DFT results

## α-cristobalite SiO2(101) with 4.9 single silanols per nm², reaction Y-O-H* + Zr(NMe2)4 → Y-O-Zr(NMe2)3* + HNMe2 (next cycle's ligand exchange; following O-H* + YCp3 → O-Y(C5H5)2* + CpH and then O-Y(C5H5)2* + H2O → O-Y(C5H5)(OH)* + CpH and then O-Y(C5H5)(OH)* + H2O → O-Y(OH)2* + CpH; the grafted Y is bonded to three O and one OH of the surface), 1.63 nm² cell
r2SCAN+rVV10 results
remark: a surface group had already gained or lost an atom, unlike in the equation; the starting fragment isn't quite the equation's
length of the new Zr-O bond in the product: 1.87 Å

## hydroxylated monoclinic ZrO2(001), with 7.5 bridging OH per nm², reaction O-Zr(NMe2)3* + H2O → O-Zr(NMe2)2(OH)* + HNMe2 (co-reactant's ligand exchange; following O-H* + Zr(NMe2)4 → O-Zr(NMe2)3* + HNMe2; the grafted Zr is bonded to two O and one OH of the surface), 1.07 nm² supercell
r2SCAN+rVV10 results
length of the new Zr-O bond in the product: 1.96 Å